ordered CsGe$_{0.5}$Si$_{0.5}$ (space group C2/c) by r²SCAN+rVV10 → crystallographic density D$_x$ 3.92 g cm⁻³, formation energy ΔE$_{cp}$ relative to the most competing phases 16 meV atom⁻¹, cohesive energy E$_c$ 2.86 eV per atom
Sr4Zn2Ge (space group Pnma) by r²SCAN → crystallographic density D$_x$ 4.09 g cm⁻³, formation energy ΔE$_{cp}$ relative to the most competing phases 22 meV atom⁻¹, cohesive energy E$_c$ 2.37 eV per atom, total DOS at the Fermi energy 0.39 per eV per atom
SnO2 (space group P-3m1) by r²SCAN+rVV10 → crystallographic density D$_x$ 6.34 g cm⁻³, formation energy ΔE$_{cp}$ relative to the most competing phases 240 meV atom⁻¹, cohesive energy E$_c$ 4.77 eV per atom [experimental value: SnO2 (rutile, P42/mnm): cohesive energy 330 kcal/mol, or 4.77 eV per atom; SnO2 (tetragonal, P42/mnm): density 6950 kg/m³ (293 K)]
In$_2$Hf$_3$O$_9$ (space group C2) by r²SCAN → crystallographic density D$_x$ 9.05 g cm⁻³, formation energy ΔE$_{cp}$ relative to the most competing phases 92 meV atom⁻¹, cohesive energy E$_c$ 6.55 eV per atom
Ba2NiIrO6 (space group P-6m2) by r²SCAN+U → crystallographic density D$_x$ 7.74 g cm⁻³, formation energy ΔE$_{cp}$ relative to the most competing phases 31 meV atom⁻¹, total DOS at the Fermi energy 0.15 per eV per atom
zinc diazide (space group P2$_1$/c) by r²SCAN+rVV10 → crystallographic density D$_x$ 2.66 g cm⁻³, formation energy ΔE$_{cp}$ relative to the most competing phases 405 meV atom⁻¹, cohesive energy E$_c$ 4.00 eV per atom
Pb$_8$Tb$_{18}$ZnI$_{18}$ (space group P$\bar{3}$m1) by r²SCAN+rVV10 → crystallographic density D$_x$ 7.21 g cm⁻³
CuCo$_4$Pd$_2$Te$_{12}$ (space group C2/m) by r²SCAN+rVV10 → crystallographic density D$_x$ 8.00 g cm⁻³, formation energy ΔE$_{cp}$ relative to the most competing phases 19 meV atom⁻¹, cohesive energy E$_c$ 3.54 eV per atom, total DOS at the Fermi energy 0.34 per eV per atom
Ti$_2$GeSeS$_4$ (space group P2$_1$/m) by r²SCAN → crystallographic density D$_x$ 3.64 g cm⁻³, formation energy ΔE$_{cp}$ relative to the most competing phases 8 meV atom⁻¹, cohesive energy E$_c$ 4.61 eV per atom, total DOS at the Fermi energy 0.40 per eV per atom
Cs$_2$Lu$_2$Ti$_3$O$_{10}$ (space group C2/c) by r²SCAN+U+rVV10 → crystallographic density D$_x$ 6.50 g cm⁻³, formation energy ΔE$_{cp}$ relative to the most competing phases 12 meV atom⁻¹
MnAl$_7$Nb$_8$O$_{31}$F (space group Cm) by r²SCAN → crystallographic density D$_x$ 4.33 g cm⁻³, formation energy ΔE$_{cp}$ relative to the most competing phases 30 meV atom⁻¹, cohesive energy E$_c$ 6.54 eV per atom
TlInTeO$_6$ (space group P4$_2$nm) by r²SCAN+rVV10 → crystallographic density D$_x$ 7.85 g cm⁻³, formation energy ΔE$_{cp}$ relative to the most competing phases 45 meV atom⁻¹, cohesive energy E$_c$ 4.03 eV per atom
Sc3Hf5N8 (space group R-3m) by r²SCAN → crystallographic density D$_x$ 10.30 g cm⁻³, formation energy ΔE$_{cp}$ relative to the most competing phases 1 meV atom⁻¹, cohesive energy E$_c$ 7.20 eV per atom, total DOS at the Fermi energy 0.23 per eV per atom
InNbF$_8$ (space group P$\bar{1}$) by optB86b-vdW → crystallographic density D$_x$ 3.60 g cm⁻³, formation energy ΔE$_{cp}$ relative to the most competing phases 13 meV atom⁻¹
Ta$_{49}$As$_6$Se$_{17}$ (space group Pmm2) by r²SCAN+rVV10 → crystallographic density D$_x$ 13.38 g cm⁻³, formation energy ΔE$_{cp}$ relative to the most competing phases 44 meV atom⁻¹, cohesive energy E$_c$ 7.04 eV per atom, total DOS at the Fermi energy 0.43 per eV per atom
CdCl2-type nickel diiodide (space group R$\bar{3}$m) by r²SCAN → crystallographic density D$_x$ 5.56 g cm⁻³, formation energy ΔE$_{cp}$ relative to the most competing phases -188 meV atom⁻¹, cohesive energy E$_c$ 2.73 eV per atom [experimental value: density 5.834 g/cm³ (CdCl2 type, 298 K), cohesive energy 2.48 eV per atom (heats of formation)]